Simulation summary

PBE+D3(BJ) run on Cl6 Cs2 Ge1 Hg1 (#38), neutral vacancy on the Cl sublattice (VCl) (next to 1 Ge and 1 Hg), 30-atom cell finished: average DOS within approximately ±0.4 eV of the Fermi level = 0.055 states/eV per atom